Calculated properties

rev-vdW-DF2 run on reaction Rh(EtCp)(CO)2* → Rh(cyclo[C(CHCH3)CHCHCHCH])(CO)2* + H* on Rh(111) (remark: this method missed its lab check; it probably has a faster way to split) finished: activation energy (Ea) relative to the adsorbed reactant state = 0.53 eV, energy of the activated complex relative to the reactant in the gas phase = -2.84 eV
RPBE//rev-vdW-DF2 run on surface reaction CH3NH_ads → CH3N_ads + H_ads on single-crystal Mo(321) finished: activation energy (Ea) relative to the adsorbed reactant state = 1.17 eV
rev-vdW-DF2 run on the reaction Al(C2H5)Cl2* → AlCl2* + C2H5* on Al-terminated RuAl(100) (remark: this method missed its lab check) finished: activation energy (Ea) relative to the adsorbed reactant state = 0.98 eV, energy of the activated complex relative to the reactant in the gas phase = -1.29 eV
RPBE//rev-vdW-DF2 run on the reaction CH3CH* → CH3* + CH* on Ru(10-15) finished: activation energy (Ea) relative to the adsorbed reactant state = 0.98 eV
r²SCAN+rVV10//rev-vdW-DF2 run on elementary step *PO → *O + *P on the Al/Ir-terminated (110) surface of IrAl (remark: the same calculation in rev-vdW-DF2 missed its lab check) finished: activation energy (Ea) relative to the adsorbed reactant state = 0.62 eV
RPBE//rev-vdW-DF2 run on ring cleavage of surface-bound cyclo[CH(O)CHCHCHCH] to give the open-chain species CHCHCHCHCHO* on Ni(111) finished: activation energy (Ea) relative to the adsorbed reactant state = 0.69 eV
r²SCAN+rVV10//rev-vdW-DF2 run on AlHBr(ads) → AlBr(ads) + H(ads) on Al3Sc(111) with mixed Al/Sc termination (remark: the same calculation in rev-vdW-DF2 missed its lab check) finished: activation energy (Ea) relative to the adsorbed reactant state = 0.31 eV
r²SCAN+rVV10//rev-vdW-DF2 run on SiH2OCH3* → SiHOCH3* + H* on the Si-terminated NbSi2(10-12) surface (remark: the same calculation in rev-vdW-DF2 missed its lab check; the surface itself rearranges) finished: activation energy (Ea) relative to the adsorbed reactant state = 0.41 eV